Computed values

LiPt (P213) | GGA-PBEsol | DOS within ~0.2 eV of EF 0.602 states/eV per atom